Simulation summary

## Si3N4 on (1-100) GaN, N atom (bonded to 3 Si at 1.74 to 1.82 Å; 4.8 Å into the amorphous Si3N4 from the interface) in a stack
HSE06 results
remark: one small model of the interface
q_N (IAO, ground state): -1.09 e

## amorphous InGaZnO4 (a-InGaZnO4), metal with the most spin at an O vacancy (charge +1)
LAK on r2SCAN geometries results
remark: not checked against measurements; a learned potential made the glass; the isotropic part lacks core polarization; such forms are almost never the stable ones; some sites may ionize in a larger cell
isotropic ⁶⁷Zn hyperfine coupling (mean over 4 sites where that is Zn): 435 MHz
isotropic ⁶⁷Zn hyperfine coupling (lowest of 4 sites where that is Zn): 315 MHz
isotropic ⁶⁷Zn hyperfine coupling (highest of 4 sites where that is Zn): 721 MHz
scatter (1σ) of the isotropic ⁶⁷Zn hyperfine coupling (over 4 sites where that is Zn): 192 MHz